DFT results

crystal; symmetry; method; remark; ΔEf [eV atom⁻¹]
Al4NbTi; Amm2; r2SCAN; doubtful: it includes the strain energy of another functional's geometry; -0.38
Sn11Ga; Cm; MACE-MPA-0 (machine-learned potential); -; 0.03